Simulation summary

HSE06 run on TaTl2KO4 [Cm] finished: calculated smallest direct gap = 4.262 eV
vdW-DF-cx run on LiTiPdAl [F-43m] finished: energy of formation = -0.55 eV/atom
PET-MAD-S 1.6 (machine-learned potential) run on Al2Mg2CaN4 [Cm] finished: volume = 12.0 Å³/atom
HSE06 run on Ga2ZnCa [Cmcm] finished: calculated band gap = 0.00 eV
HSE06 run on Ti2CaS5 [C2] finished: calculated smallest direct gap = 1.518 eV, hole mass (harmonic mean over directions) = 1.700 m_e
PBEsol run on PbB2SnO6 [R-3], +1% uniaxial strain along [0001] finished: lowest optical phonon at the zone centre (negative if imaginary) = 82.41 cm⁻¹, mean electronic relative permittivity = 4.035, long-wavelength refractive index (mean over directions) = 2.009, birefringence (extraordinary less ordinary index) = -0.097
SevenNet-0 (machine-learned potential) run on Zn4Te3O [P-43m] finished: energy of formation = -0.56 eV/atom
DD-RSH-CAM run on ordered Sc0.25Al0.75N [Pm], biaxially strained by +2% in the (100) plane finished: calculated band gap = 5.06 eV
PBEsol run on Sc2S [P6_3mc] (remark: without LO-TO splitting) finished: top optical phonon = 353 cm-1
PBEsol run on Pt2TiMgSr [I-4m2] finished: calculated band gap = 0.00 eV
PET-OMat-S (machine-learned potential) run on Ru3Nb2Ca [P4/mmm] finished: energy of formation = -0.15 eV/atom
HSE06 run on ordered CuIn0.5Al0.5Se2 [I-4] finished: calculated band gap = 1.46 eV